Calculated properties

Task: estimate the DFT-PBEsol result for monoclinic AlGa3N3As in Cm.
Answer: density of states N(E) averaged over approximately EF ± 0.2 eV 0.081 states/eV per atom

Task: estimate the hybrid DFT (HSE06) result for Cu in Fm-3m (+0.5% biaxial strain in the (110) plane).
Answer: density of states N(E) averaged over approximately EF ± 0.2 eV 0.224 states/eV per atom and ⟨vF⟩ 14.53 10⁵ m/s

Q: What does hybrid DFT (HSE06) give for tetragonal V3Au2 in I4/mmm?
A: The density of states N(E) averaged over approximately EF ± 0.2 eV is 0.525 states/eV per atom.

Task: estimate the optB88-vdW result for tetragonal VRuSi in I4mm (on the lattice of MoRuSi).
Answer: density of states N(E) averaged over approximately EF ± 0.2 eV 0.839 states/eV per atom and ⟨vF⟩ 2.711 10⁵ m/s

Q: What does WC give for orthorhombic TiTaN2 in Pmmn?
A: The density of states N(E) averaged over approximately EF ± 0.2 eV is 0.389 states/eV per atom.

Q: What does DFT (r2SCAN) give for BaLa2Hg3 in P4/mmm?
A: The density of states N(E) averaged over approximately EF ± 0.2 eV is 0.929 states/eV per atom.

Q: What does MS2 give for tetragonal CaCd2Ag2 in I4/mmm?
A: The density of states N(E) averaged over approximately EF ± 0.2 eV is 0.445 states/eV per atom.

Task: estimate the HISS result for Ti6InSn in P-6m2.
Answer: density of states N(E) averaged over approximately EF ± 0.2 eV 0.483 states/eV per atom